We ran HSE on F on O's site next to Ga on Sn's site in rutile SnO2 (P42/mnm) (charge +1, spin 1/2, about Cs symmetry, nucleus: Sn with 6 O at 2.01 to 2.20 Å, 2.2 Å from the atom with the most spin) (remark: the isotropic part lacks core polarization) and found that its a_iso(¹¹⁹Sn) is 101 MHz and its ¹¹⁹Sn dipolar hyperfine coupling T (A∥ = a_iso + 2T) is 4.80 MHz.